Computed values

EAM (force field) run on MoPt5 [P-62m, #189] finished: elastic stiffness coefficient c44 = 31.91 GPa, ν_VRH = 0.404, polycrystalline P-wave velocity = 3.986 km/s, transverse sound velocity vt of the polycrystalline aggregate = 1.603 km/s, Debye temperature from elastic constants = 217.4 K
PBEsol run on SrCd2As2 [R-3m, #166] finished: density ρ = 5.967 g/cm3, average nearest-neighbor distance ⟨dNN⟩ = 2.748 Å, cell parameter a = 4.373 Å, unit cell dimension c = 23.30 Å, Cd-site bond length averaged over the 3 nearest neighbours = 2.644 Å
mBEEF run on LiMoOsGa [F-43m] finished: ΔHf = -0.29 eV per atom
vdW-DF3-opt1 run on NbIr2Al [Fm-3m] finished: volume per atom = 15.2 Å³/atom
SevenNet-0 (machine-learned potential) run on Rb2TiF4Cl2 [C2/m, #12] finished: lowest optical phonon frequency at Γ (imaginary shown as negative) = 41.27 1/cm
vdW-DF-C09 run on LaAuSTe [R-3m, #166] finished: volume per atom = 27.7 Å³/atom
DD-RSH-CAM run on TiP2O6F2 [P-3m1], +1.5% biaxial strain in the (0001) plane, other dimensions held finished: calculated smallest valence-to-conduction band gap at the same k-point = 6.546 eV
HSE06 run on Al3W2V [P4/mmm, #123], at the lattice parameters of Ta3W2V finished: net magnetic moment μ = 0.63 μB/atom
LDA run on Ta2NbWRu2 [Cmmm], +3% uniaxial strain along [001] finished: D(E) averaged from about 0.2 eV below to about 0.2 eV above EF = 0.685 states/eV per atom
PBEsol run on Al2B4As3PSb2 [Cm, #8] finished: ΔHf = 0.08 eV per atom
r²SCAN run on NiAu3 [I4/mmm, #139] finished: ρλ along the c-axis = 8.986 10⁻¹⁶ Ω m², structural energy difference relative to the P4/mmm form = 43.42 meV atom⁻¹
DSH run on Bi3S3O2 [I4/mmm, #139], ε_biax = +2.4% in the (001) plane finished: calculated smallest valence-to-conduction band gap at the same k-point = 0.788 eV
r²SCAN run on LaAgIn5 [P4/mmm] finished: electrical resistivity at 300 K = 22.5 micro-ohm cm
HSE06 run on half-Heusler TiPtGe [F-43m], at 3 GPa finished: calculated smallest valence-to-conduction band gap at the same k-point = 2.611 eV
HSE06 run on Co5Li [P4/mmm, #123] finished: ΔHf = -0.04 eV per atom
r2SCAN+D3(BJ)-ATM run on diyttrium carbide [P-3m1, #164] finished: ΔHf = -0.44 eV per atom
PBEsol run on B5P4Sb [Imm2, #44] (remark: doubtful) finished: reciprocal of the direction-averaged inverse hole effective mass = 0.349 m_0
SG4 run on CsKAu2F8 [Imm2, #44] finished: volume per atom = 18.6 Å³/atom
r²SCAN run on Hg2AlBiO6 [R3] finished: density ρ = 9.363 g/cm3, average nearest-neighbor distance ⟨dNN⟩ = 2.014 Å, cell parameter a = 5.434 Å, unit cell dimension c = 15.25 Å, Hg-site bond length averaged over the 6 nearest neighbours = 2.441 Å
HSE06 run on CdCuOS [P4/nmm], +1.5% biaxial strain in the (100) plane finished: volume per atom = 18.3 Å³/atom
r2SCAN+SOC run on W3Te [Pm-3n, #223] finished: volume per atom = 16.9 Å³/atom
LDA run on VRh3 [Pm-3m], -1.2% uniaxial strain along [001] finished: D(E) averaged from about 0.2 eV below to about 0.2 eV above EF = 0.580 states/eV per atom, avg. Fermi velocity vF = 4.990 10⁵ m/s, E(ε) − E(0) = 1.942 meV atom⁻¹, applied uniaxial stress (σ > 0 for tension) = -4.139 GPa
HSE06 run on InGa3AlAs5 [R3m, #160] finished: calculated band gap = 0.92 eV
PBEsol run on InGa2As3 [C222_1, #20] finished: lowest optical phonon frequency at Γ (imaginary shown as negative) = 52.83 1/cm, orientation-averaged phonon thermal conductivity at 300 K = 15.32 W/(m·K), orientation-averaged phonon thermal conductivity at 300 K for isotopically pure material = 15.39 W/(m·K)